formula & case & method & remark & mean Born effective charge of Mg along a [e] & mean Born effective charge of Mg along b [e] & mean Born effective charge of Mg along c [e] & mean Born effective charge of Sc along a [e] & mean Born effective charge of Sc along b [e] & mean Born effective charge of Sc along c [e] \\
\hline
rock-salt MgO co-substituted on the Mg site by 2 Sc and 2 Li in 16 formula units & most stable configuration found, fully relaxed, C2/m symmetry, pseudocubic a ≤ b ≤ c & PBEsol on r2SCAN+rVV10 geometries & not checked against measurements & 2.01 & 2.00 & 2.00 & 3.65 & 3.48 & 3.48 \\